## Sr2ScAlO5 (Ima2)
r²SCAN results
Al a-axis RMS displacement at 298 K: 0.061 Å
r.m.s. amplitude of vibration of aluminum parallel to the b axis at 298 K: 0.066 Å
square root of the c-axis mean-square displacement (MSD) of Al at 298 K: 0.067 Å
O a-axis RMS displacement at 298 K: 0.088 Å
r.m.s. amplitude of vibration of oxygen parallel to the b axis at 298 K: 0.086 Å
square root of the c-axis mean-square displacement (MSD) of O at 298 K: 0.098 Å

## orthorhombic Pt3Nb2S8 (#55)
r²SCAN results
static relative permittivity: 13.7